We ran r2SCAN+rVV10 on wurtzite Al$_{0.75}$Sc$_{0.25}$N:Hf with 6.25% cation-site substitution and 2.08% of cation sites vacant for charge compensation (stress-free, one quasi-random Al32Sc12Hf3N48 cell, single domain) (remark: this method missed its lab check) and found that its piezoelectric constant d33 is 20.8 pm/V, its piezoelectric constant d31 is -7.3 pm/V, its piezoelectric constant d15 is -2.0 pm/V and its piezoelectric constant d33,f of a clamped film (along c) is 12.39 pm/V.
When Be-substituted polar orthorhombic Hf$_{0.5}$Zr$_{0.5}$O$_2$ with Be on 3.12% of cation sites and 1.56% of the O sites vacant to compensate it (stress-free, one quasi-random Zr16Hf15BeO63 cell, single domain, axis 1 the long one and 3 along the polarization as counted from fluorite) is calculated with r2SCAN+rVV10 (remark: not checked against measurements), the piezoelectric constant d33 is -2.2 pm/V, the piezoelectric constant d31 is -2.1 pm/V, the piezoelectric constant d32 is -2.5 pm/V, the piezoelectric constant d15 is -2.4 pm/V, the piezoelectric constant d24 is 7.9 pm/V and the piezoelectric constant d33,f of a clamped film (along c) is -3.67 pm/V.
When wurtzite AlN with Si on 18.8% of the cation sites and compensating vacancies on 6.25% of the cation sites (stress-free, one quasi-random Al36Si9N48 cell, single domain) is calculated with r2SCAN (remark: the same calculation in r2SCAN+rVV10 missed its lab check), the piezoelectric constant d33 is 5.3 pm/V, the piezoelectric constant d31 is -2.2 pm/V, the piezoelectric constant d15 is -2.5 pm/V and the piezoelectric constant d33,f of a clamped film (along c) is 4.15 pm/V.
When wurtzite AlN co-doped with Mg (25% of cation sites) and Hf (25% of cation sites) (stress-free, one quasi-random Al24Mg12Hf12N48 cell, single domain) is calculated with LDA (remark: the same calculation in r2SCAN+rVV10 missed its lab check; uncertain, as one strain is very soft), the piezoelectric constant d33 is 84.6 pm/V, the piezoelectric constant d31 is -29.4 pm/V and the piezoelectric constant d15 is -2.6 pm/V.